DFT results

- rhombohedral NaCrSe₂ (R3m, No. 160), As substituting for Se (site 2 of 2), 1 in 14: optB88-vdW net spin moment of the cell 20 μB, largest spin moment on one atom 3.164 μB
- monoclinic CsBe₂I₅ (C2, No. 5), neutral I vacancy defect (site 2 of 3), 32-atom cell: r²SCAN net spin moment of the cell 1.004 μB, largest spin moment on one atom 0.251 μB
- Mg3HfTi2N6 (C2/m), neutral N interstitial, 48-atom cell: DFT-LDA net spin moment of the cell 1 μB, largest spin moment on one atom 0.340 μB
- monoclinic Al₈PAs₅Sb₂ (Pm, No. 6), neutral native Al interstitial, 48-atom cell: PBEsol+D3(BJ) (remark: doubtful) net spin moment of the cell 0.048 μB, largest spin moment on one atom 0.001 μB
- HfS3 (P21/m), Cd substituting for S (site 3 of 3), 1 in 24: DFT-LDA (remark: doubtful) net spin moment of the cell 0.001 μB
- α-boron (R-3m, No. 166), substitutional S (7-fold site), 8.33% S: r2SCAN+SOC net spin moment of the cell 0.999 μB, largest spin moment on one atom 0.388 μB, largest orbital moment on one atom, in size 0.000 μB
- orthorhombic K₂CdSn (Cmcm, No. 63), neutral native Sn interstitial, 32-atom cell: GGA-PBEsol (remark: doubtful) net spin moment of the cell 0.185 μB, largest spin moment on one atom 0.029 μB
- tetragonal tungsten trioxide (WO₃) (P-42₁m, No. 113), Ge substituting for W, 1 in 8: TASK net spin moment of the cell 2 μB, largest spin moment on one atom 0.830 μB